Simulation summary

LDA predicts that monoclinic Cu2ZnGa2Se4S (Cm, No. 8) has an energy of mixing ΔE_mix (reference states: Cu2ZnGa2S5 and Cu2ZnGa2Se5, both in space group Cm) of 6.523 meV atom⁻¹.